DFT results

Crystal & Space group & Theory & V/N [Å3/atom] \\
\hline
K$_{2}$Zn$_{2}$AsSb & P-6m2, no. 187 & r²SCAN & 28.8 \\
Cd$_{4}$SeSPo$_{2}$ & I-4, no. 82 & vdW-DF2 & 36.1 \\